Computed values

| compound | space group | system | method | remark | result |
|---|---|---|---|---|---|
| gaseous AlCl2 | - | - | PBE0-D3(BJ) | - | Al-Cl bond length (central atom to ligand) 2.101 angstrom; IAO atomic charge at the Al centre 0.72 e; Bader charge of the central Al atom 1.63 e |
| bare Mo(110) | - | band of the twist of CH2 bonded to C and S (mixed with the rock of CH3 bonded to C; one mode per cell) at the reacting site after the step EtSH → SEt* + H* (EtSH dissociates at a bond to H), 1.1 nm² cell | r2SCAN+rVV10 | such values missed their lab check in r2SCAN+rVV10; the product may have lower forms | harmonic vibrational wavenumber ν̃ 1005 cm^-1; harmonic frequency with H replaced by D 748 cm^-1 |
| ZrO₂:Sc (Pca2₁, 6.25% cation-site substitution, 1.56% of O sites vacant for charge balance) | - | (111) film at +2% biaxial strain, one quasi-random Zr30Sc2O63 cell, single domain, axis 1 the long one and 3 along the polarization as counted from fluorite | PBEsol | not checked against measurements | C44 68 GPa; C55 54 GPa; C66 89 GPa |
| Cl on O's site in amorphous InGaZnO4 | - | charge +1, as a chloride ion, with Cl bonded to Ga at 2.24 Å, In at 2.52 Å, In at 2.86 Å | r2SCAN | a learned potential made the glass | highest harmonic wavenumber of the defect with the host atoms frozen 314 cm^-1; Bader charge on that Cl atom -0.60 e |
| the gas-phase dissociative ionization e⁻ + CoH(CO)4 → Co(CO)4 + H⁺ + 2 e⁻ | - | - | ωB97M-V//ωB97X-D3(BJ) | not checked against measurements; the double hybrid and the other functionals disagree | thermochemical onset at 0 K 15.95 eV |
| CNH adspecies on the Si-terminated (011) surface of PtSi (cell axes b < a < c) | - | - | optB88-vdW//rev-vdW-DF2 | the same calculation in rev-vdW-DF2 missed its lab check | E_form (ref. CH₄(g), NH₃(g), H₂(g)) 2.64 eV |
| dangling bond on a Si atom back-bonded to three Si atoms, with F added, near the interface between HfO₂ and Si(001) | - | 0.6 Å into the Si from interface 1, the upper (001) face of Si against HfO2 | HSE06 | one site in one model; a nearby site is lower; a lower state of another sort isn't counted; the site was built around H, so may be tight; a lower structure may be missing; not checked against measurements | F detachment energy to a free atom (electron chemical potential at the Si valence band top, positive if bound) 5.28 eV |
| amorphous InZnO_x (In/Zn = 1/3) | - | O atom (bonded to 2 In and 2 Zn; 3.77 Å from the defect) at interstitial H (charge +1; as a hydroxyl; nearest metals Zn at 2.4 Å, Zn at 2.4 Å, Zn at 2.4 Å, In at 2.5 Å and In at 2.7 Å) | HSE06 on r2SCAN geometries | such values missed their lab check; a learned potential made the glass | ¹⁷O NMR quadrupolar coupling parameter C_Q -2.15 MHz |
| monoclinic HfO2 | P21/c | Se on O's site, on the O site with 3 Hf neighbours at a mean 2.08 Å, net spin 1 μB at charge +1 and 0 μB at charge 0 | DD-r2SCAN | it has rearranged away from the named sites; one charge is never the lowest (negative U); such values missed their lab check | emission bandwidth at 0 K for electron capture by a center of charge +1 0.55 eV |
| gas-phase reaction BiH2(NHMe) → BiH3 + HN=CH2 | - | - | transition-state theory on CCSD(T)//PBE0-D3(BJ) | not checked against measurements | log10[k∞(200 °C)/s⁻¹] -18.9; log10[k∞(300 °C)/s⁻¹] -13.3; log10[k∞(400 °C)/s⁻¹] -9.3 |
| intermetallic PtAl₂ | No. 225 | fluorite-type structure, in tension along [110], other stresses relaxed | RPBE | - | true stress at 1% tensile strain 1.16 GPa; true stress at 2.5% tensile strain 3.03 GPa; true stress at 5% tensile strain 6.50 GPa; true stress at 7.5% tensile strain 10.2 GPa; true stress at 10% tensile strain 13.5 GPa; true stress at 12.5% tensile strain 16.2 GPa |
| amorphous SiO2 with 4.1 OH per nm² | - | reaction [C5H13O2Si]* + Ru(chd)(CO)3 → [C5H13O2Si]Ru(chd)(CO)2* + CO (Ru(chd)(CO)3 = tricarbonyl(1,3-cyclohexadiene)ruthenium) at a full inhibitor layer of trimethoxy(propyl)silane (bound by Si(nPr)(OMe)3 + H* → SiC5H13O2* + CH4O; 2.8 per nm²), 1.45 nm² cell, gas at 10 Pa | transition-state theory on rev-vdW-DF2//r2SCAN+rVV10 | not checked against measurements; an unconfirmed saddle; one patch of a glass that a learned potential made; the slab has a lower form; with estimated vibrations | Arrhenius activation energy of the reaction from the adsorbed state at 250 °C 2.02 eV; lg(k/s⁻¹) for the reaction starting from the adsorbed state, 250 °C -5.5; log10 of the back-reaction rate constant in s⁻¹ at 250 °C 8.3; decadic logarithm of the reaction probability per incident molecule at 250 °C -19.6 |
| a-InGaZnO (In:Ga:Zn = 2:1:3) | - | metal atom (of those within 4 Å) whose 1s level changes most at an O vacancy (charge +2) | LAK ΔSCF on r2SCAN geometries | not checked against measurements; a learned potential made the glass | 1-standard-deviation spread of the In 3d XPS chemical shift over the 4 sites at which that atom is indium 0.29 eV |
| wurtzite AlN with 4.17% B and 4.17% Y on the cation sublattice | - | stress-free, one quasi-random Al44B2Y2N48 cell | PBEsol | - | open-circuit longitudinal sound velocity along the c axis 10.39 km/s |
| diamond cubic Si | No. 227 | Yᵢ center, charge +1, spin 1, about C3v symmetry, nucleus: Si with 4 Si at 2.34 to 2.36 Å, 4.55 Å from the atom with the most spin, mean of 6 alike | r2SCAN on HSE06 geometries | the ground state is unsure; the isotropic part lacks core polarization | ²⁹Si Fermi contact term -12.3 MHz; ²⁹Si anisotropic hyperfine parameter b (with A∥ = a + 2b) -0.04 MHz |
| gas-phase reaction GaMe2(OH) → GaMe2 + OH | - | - | a collision-limit estimate on r2SCAN-D4//PBE0-D3(BJ) | not checked against measurements | log10 of the upper-bound first-order rate constant (s⁻¹) in the high-pressure limit at 200 °C -31.2; log10 of the upper-bound first-order rate constant (s⁻¹) in the high-pressure limit at 300 °C -22.7; log10 of the upper-bound first-order rate constant (s⁻¹) in the high-pressure limit at 400 °C -16.7 |